First-principles data

Compound	Space group	Functional	Result
BCaHO3	P21, #4	r2SCAN	1s-projected electron count per H site in the occupied bands 0.4; VBM-referenced center of mass of the occupied H 1s partial DOS -7.15 eV; 2p-projected electron count per B site in the occupied bands 1.1; VBM-referenced center of mass of the occupied B 2p partial DOS -4.23 eV; 2p-projected electron count per O site in the occupied bands 5.1; VBM-referenced center of mass of the occupied O 2p partial DOS -2.77 eV
Ca11Si4O18S	I4/mmm	r2SCAN	3p-projected electron count per Si site in the occupied bands 0.9; VBM-referenced center of mass of the occupied Si 3p partial DOS -4.30 eV; 2p-projected electron count per O site in the occupied bands 5.3; VBM-referenced center of mass of the occupied O 2p partial DOS -2.56 eV; 3p-projected electron count per S site in the occupied bands 5.4; VBM-referenced center of mass of the occupied S 3p partial DOS -0.27 eV
La2AgGa4Al3	P-4m2	r2SCAN	4s-projected electron count per Ga site in the occupied bands 1.1; gallium 4s band centre (filled states only, Fermi level at zero) -7.02 eV; 4p-projected electron count per Ga site in the occupied bands 2.3; gallium 4p band centre (filled states only, Fermi level at zero) -3.22 eV; 3p-projected electron count per Al site in the occupied bands 2.0; aluminum 3p band centre (filled states only, Fermi level at zero) -3.80 eV
Ba2ZnReO6	Fm-3m	r2SCAN	5p-projected electron count per Ba site in the occupied bands 5.9; VBM-referenced center of mass of the occupied Ba 5p partial DOS -12.58 eV; 3d-projected electron count per Zn site in the occupied bands 9.9; VBM-referenced center of mass of the occupied Zn 3d partial DOS -6.69 eV; 5d-projected electron count per Re site in the occupied bands 4.0; VBM-referenced center of mass of the occupied Re 5d partial DOS -6.10 eV